Simulation summary

* triclinic ZnFrBP₂O₈ (P1̄): r2SCAN electric field gradient Vzz at B 0.136 ×10²¹ V/m², B-site field-gradient asymmetry parameter 0.60, magnitude of e²qQ/h at the B site 0.134 MHz, maximum boron nuclear quadrupole resonance (NQR) frequency 0.071 MHz
* trigonal Nb₃SeIBr₃Cl₃ (P3m1): r²SCAN+rVV10 electric field gradient Vzz at I -4.49 ×10²¹ V/m², I-site field-gradient asymmetry parameter 0.00, magnitude of e²qQ/h at the I site 74.6 MHz, maximum iodine nuclear quadrupole resonance (NQR) frequency 22.4 MHz, electric field gradient Vzz at Br 17.6 ×10²¹ V/m², Br-site field-gradient asymmetry parameter 0.92
* Cs3ThPu2Se6 (C2/m): r²SCAN+rVV10 electric field gradient Vzz at Th 10.1 ×10²¹ V/m², Th-site field-gradient asymmetry parameter 0.16, magnitude of e²qQ/h at the Th site 760 MHz, maximum thorium nuclear quadrupole resonance (NQR) frequency 227 MHz
* orthorhombic CuGdSrTe₂S (Cmcm): r²SCAN+rVV10 electric field gradient Vzz at Te 13.8 ×10²¹ V/m², Te-site field-gradient asymmetry parameter 0.47, electric field gradient Vzz at S 5.91 ×10²¹ V/m², S-site field-gradient asymmetry parameter 0.53, magnitude of e²qQ/h at the S site 9.91 MHz, maximum sulfur nuclear quadrupole resonance (NQR) frequency 5.18 MHz
* tetragonal PtPd₂Mg₂Sc₅ (P4/mbm): r2SCAN electric field gradient Vzz at Mg -0.59 ×10²¹ V/m², Mg-site field-gradient asymmetry parameter 0.56, magnitude of e²qQ/h at the Mg site 2.84 MHz, maximum magnesium nuclear quadrupole resonance (NQR) frequency 0.808 MHz, electric field gradient Vzz at Pd 8.37 ×10²¹ V/m², Pd-site field-gradient asymmetry parameter 0.98
* orthorhombic gallium oxychloride (GaOCl) (Pmmn): r²SCAN+rVV10 electric field gradient Vzz at Ga -5.34 ×10²¹ V/m², Ga-site field-gradient asymmetry parameter 0.32, magnitude of e²qQ/h at the Ga site 22.1 MHz, maximum gallium nuclear quadrupole resonance (NQR) frequency 11.2 MHz, electric field gradient Vzz at O 4.06 ×10²¹ V/m², O-site field-gradient asymmetry parameter 0.23
* Na2MnCrTe4 (P2/m): r²SCAN+rVV10 electric field gradient Vzz at Mn 0.51 ×10²¹ V/m², Mn-site field-gradient asymmetry parameter 0.17, magnitude of e²qQ/h at the Mn site 4.03 MHz, maximum manganese nuclear quadrupole resonance (NQR) frequency 1.20 MHz, electric field gradient Vzz at Cr 0.67 ×10²¹ V/m², Cr-site field-gradient asymmetry parameter 0.28
* monoclinic Pd₃RhGe₄ (Pm): r2SCAN electric field gradient Vzz at Rh -2.82 ×10²¹ V/m², Rh-site field-gradient asymmetry parameter 0.18
* monoclinic GdCCl (C2/m): r²SCAN+rVV10 electric field gradient Vzz at Cl -1.14 ×10²¹ V/m², Cl-site field-gradient asymmetry parameter 0.96, magnitude of e²qQ/h at the Cl site 2.25 MHz, maximum chlorine nuclear quadrupole resonance (NQR) frequency 1.29 MHz
* HgIn2TeS3 (P1): r²SCAN+rVV10 electric field gradient Vzz at Te -15.2 ×10²¹ V/m², Te-site field-gradient asymmetry parameter 0.30
* monoclinic LaPSe₄ (P2₁/m): r²SCAN+rVV10 electric field gradient Vzz at La -7.86 ×10²¹ V/m², La-site field-gradient asymmetry parameter 0.76, magnitude of e²qQ/h at the La site 39.2 MHz, maximum lanthanum nuclear quadrupole resonance (NQR) frequency 7.87 MHz, electric field gradient Vzz at P -1.74 ×10²¹ V/m², P-site field-gradient asymmetry parameter 0.69
* Zr5Ga3O (P63/mcm): r2SCAN electric field gradient Vzz at Ga 5.32 ×10²¹ V/m², Ga-site field-gradient asymmetry parameter 0.00, magnitude of e²qQ/h at the Ga site 22.0 MHz, maximum gallium nuclear quadrupole resonance (NQR) frequency 11.0 MHz, electric field gradient Vzz at O -0.38 ×10²¹ V/m², O-site field-gradient asymmetry parameter 0.00
* rhombohedral VSrLi₃N₃ (R3̄): r2SCAN electric field gradient Vzz at N 3.22 ×10²¹ V/m², N-site field-gradient asymmetry parameter 0.72, magnitude of e²qQ/h at the N site 1.59 MHz, maximum nitrogen nuclear quadrupole resonance (NQR) frequency 1.48 MHz
* orthorhombic Rh₂ScGe (Cmcm): r2SCAN electric field gradient Vzz at Sc -2.15 ×10²¹ V/m², Sc-site field-gradient asymmetry parameter 0.46, magnitude of e²qQ/h at the Sc site 11.4 MHz, maximum scandium nuclear quadrupole resonance (NQR) frequency 2.39 MHz, electric field gradient Vzz at Rh 5.11 ×10²¹ V/m², Rh-site field-gradient asymmetry parameter 0.22
* BaAu4Sb4 (P42/n): r²SCAN+rVV10 electric field gradient Vzz at Ba 8.30 ×10²¹ V/m², Ba-site field-gradient asymmetry parameter 0.00, magnitude of e²qQ/h at the Ba site 47.3 MHz, maximum barium nuclear quadrupole resonance (NQR) frequency 23.7 MHz, electric field gradient Vzz at Sb -30.0 ×10²¹ V/m², Sb-site field-gradient asymmetry parameter 0.59
* (NH4)4Rh(NO3)Cl6 (R32): r²SCAN+rVV10 electric field gradient Vzz at Rh 1.34 ×10²¹ V/m², Rh-site field-gradient asymmetry parameter 0.00, electric field gradient Vzz at O 21.6 ×10²¹ V/m², O-site field-gradient asymmetry parameter 0.82, magnitude of e²qQ/h at the O site 13.4 MHz, maximum oxygen nuclear quadrupole resonance (NQR) frequency 3.65 MHz